Computed values

Compound & Space group & Case & Theory & Remark & Result & observed \\
\hline
NiCu$_{2}$Sn$_{2}$ & P-6m2 & - & HSE06 & - & DOS near E$_{F}$ (about ±0.2 eV) 0.194 states/eV per atom; shear modulus (VRH average) 52.53 GPa; isotropic Young's modulus in the Voigt–Reuss–Hill (VRH) scheme 135.8 GPa; elastic modulus C$_{11}$ 179.7 GPa; elastic modulus C$_{12}$ 86.12 GPa; elastic modulus C$_{13}$ 56.87 GPa & - \\
CdAl4As4Se & R3m & - & TASK & - & average electron effective mass 0.34 m₀ & - \\
BeZn$_{4}$SSe$_{4}$ & R3m & lattice parameters set to BeCd$_{4}$SSe$_{4}$ values & LDA+U & - & calculated bandgap 0.90 eV & - \\
Cs$_{3}$RbNa$_{2}$As$_{2}$ & P3m1 & - & SG4 & doubtful: the gap is so narrow that the bands may be inverted & average electron effective mass 0.13 m₀ & - \\
lanthanum orthoniobate & P2/c & lattice parameters set to LuNbO$_{4}$ values & r2SCAN+D3(BJ)-ATM & - & static dielectric constant κ 17.1 & unstrained LaNbO4 (C2/c): static permittivity 20 (ceramic, at microwave frequency) \\
Ta$_{5}$Cr & C2/m & +2% [001] uniaxial strain & r2SCAN+rVV10 & - & volume per atom 17.0 Å3/atom & - \\
LiTlInNbTe$_{4}$ & I222 & - & PET-OMat-S (machine-learned potential) & - & volume per atom 33.1 Å3/atom & - \\
HfSi$_{2}$GeO$_{8}$ & Cmmm & - & PBEsol & - & average electron effective mass 0.43 m₀ & - \\
PbTe$_{2}$ & I4/mcm & under +4.5% shear between [110] and [001] & LDA & - & DOS near E$_{F}$ (about ±0.2 eV) 0.150 states/eV per atom; total energy per atom referenced to zero strain 4.177 meV/atom; stress in shear 0.996 GPa & - \\
ordered PbS$_{0.5}$Se$_{0.5}$ & P-4m2 & - & r2SCAN & doubtful & average electron effective mass 0.49 m₀ & - \\
ordered LiCl$_{0.5}$I$_{0.5}$ & I-42d & biaxial ε$_{∥}$ = +1.5%, (001) plane & r2SCAN & - & calculated bandgap 5.05 eV & - \\
BaPbTi$_{2}$O$_{6}$ & Pmm2 & - & HSE06 & - & volume per atom 13.1 Å3/atom & - \\
tricopper germanide & Pm-3m & - & r2SCAN & - & density 8.826 g/cc; average distance from each atom to its closest neighbor 2.597 Å; unit-cell parameter a 3.672 Å; d$_{avg}$ (Cu site to first-shell neighbours) 2.653 Å & - \\
AlSc$_{2}$Zr & P4/mmm & - & HSE06 & - & DOS near E$_{F}$ (about ±0.2 eV) 0.646 states/eV per atom; average Fermi velocity 3.813 10⁵ m/s & - \\
Nb$_{3}$Mo$_{4}$ & R-3m & - & HSE06 & - & DOS near E$_{F}$ (about ±0.2 eV) 0.409 states/eV per atom & - \\
AlVO4 & C2/m & - & M05-2X & - & calculated smallest direct gap 7.324 eV & - \\
SrCaSb & I4/mmm & at p = 4 GPa & LDA+SOC & without LO-TO splitting & highest phonon wavenumber at q = 0 (without LO–TO splitting) 232 cm⁻¹ & - \\
Ba$_{2}$CN$_{2}$F$_{2}$ & P-3m1 & - & PET-MAD-S 1.6 (machine-learned potential) & - & B$_{0}$ 55 GPa & - \\
V4Ni & C2/m & +1.5% biaxial strain in the (001) plane & r2SCAN & - & DOS near E$_{F}$ (about ±0.2 eV) 0.988 states/eV per atom; total energy per atom referenced to zero strain 4.881 meV/atom; half-trace of the in-plane stress tensor (compression negative) 4.445 GPa & - \\
ZrSe$_{2}$I$_{2}$ & C2/m & - & LDA & - & average electron effective mass 0.67 m₀ & - \\
In2GaAlP4 & Cm & -3.6% biaxial strain in the (100) plane & r2SCAN & - & longest In bond length in the first coordination shell 2.542 Å; out-of-plane strain normal to (100) 1.983 % & - \\
ZrMoN & P4/nmm & at p = 4 GPa & r2SCAN & - & min. optical phonon freq. at Γ (imag. as negative) 139.2 cm⁻¹ & - \\
manganese monophosphide & Cmcm & - & r2SCAN & without LO-TO splitting & highest phonon wavenumber at q = 0 (without LO–TO splitting) 490 cm⁻¹ & - \\
NbRuBi & F-43m & - & LDA & without LO-TO splitting & highest phonon wavenumber at q = 0 (without LO–TO splitting) 217 cm⁻¹ & - \\